First-principles data

An interstitial As atom (As_i) in bromellite (beryllium monoxide) (q = +3, defect density 1×10²⁰ cm⁻³, without phonon-carrier scattering, orientational average) was studied in r2SCAN + T-matrix and Boltzmann transport (remark: this method missed its lab check on dopants that give free carriers; the defect's scattering is probably a little low), where its thermal conductivity (lattice part, 200 K) equals 115 W/mK, its thermal conductivity (lattice part, 400 K) equals 80.0 W/mK and its thermal conductivity (lattice part, 600 K) equals 64.4 W/mK.